Calculated properties

| crystal | space group | case | functional | calculated smallest valence-to-conduction band gap at the same k-point [eV] |
|---|---|---|---|---|
| CsTlF2 | P4/mmm | on the lattice of CsKF2 | r²SCAN+D3(BJ) | 3.699 |
| Ag2TaNbO6 | R3 | +1% biaxial strain in the (0001) plane | r²SCAN | 2.174 |
| PbCdO2 | P4mm | - | HSE06@PBE | 3.014 |
| KAuSeO6 | P312 | at 12 GPa | GW (G₀W₀@PBE) | 3.087 |